Sn2Ir (space group Fm-3m, no. 225) (+0.8% equibiaxial strain in (001)) was studied in r2SCAN, where its density of states within about 0.2 eV of the Fermi energy equals 0.409 states/eV per atom, its mean magnitude of the group velocity on the Fermi surface equals 7.951 10⁵ m/s, its strain energy equals 1.275 meV/atom and its avg. in-plane stress (+ = tension) equals 1.299 GPa.